compound; space group; theory; remark; Pugh's ratio B/G; longitudinal sound velocity v_L [km s⁻¹]; transverse speed of sound [km s⁻¹]; mean sound velocity v_m [km s⁻¹]; characteristic Debye temperature Θ [K]; κ_min [W m⁻¹ K⁻¹]
Sr2NiPdAl4; Amm2, no. 38; DFT (r2SCAN); metallic, and in good metals electrons carry most of the heat; 1.54; 5.04; 2.97; 3.29; 352; 0.79